With HSE06, we obtain for the (010) surface plane of Hf3Co2Ge4 in C2/m (7.9 Å film) (remark: doubtful) a work function of 4.36 eV.
With r²SCAN, we obtain for Ba2S5O in C2 (remark: doubtful: it relaxed to a cell whose proportions differ from the given one's by over 8%) a formation energy of -1.22 eV per atom.
With r²SCAN, we obtain for CuPd2La2 in C2/m a density of states within about 0.4 eV of the Fermi level of 0.715 states/eV per atom.
Calculations on a hafnium-for-magnesium substitution (Hf_{Mg}) in B1 MgO (1 in 27) with r²SCAN yield a lattice constant a of 4.231 Å, a mean distance from the doped site to its 6 nearest neighbours of 2.221 Å and a change in volume per atom of 1.923 %.